{"formula": "a-InGaZnO₄ model prepared by cooling at 3 K/ps", "case": "Ga atom (bonded to 4 O; 3.04 Å from the defect) at interstitial H (charge +1; as a hydroxyl; nearest metals In at 2.3 Å, Zn at 2.4 Å, Zn at 2.4 Å, Ga at 2.7 Å and In at 2.8 Å)", "xc": "r2SCAN", "remark": "not checked against measurements; a learned potential made the glass; includes a lasting rearrangement of the glass; without the cell's charged background, about 0.2 eV higher per unit of positive charge; with the core hole its sign may differ", "initial-state Ga 1s core-level binding energy shift relative to the Ga average in the defect-free film [eV]": 0.08, "defect-induced initial-state shift in the Ga 1s binding energy of the same atom [eV]": 0.02}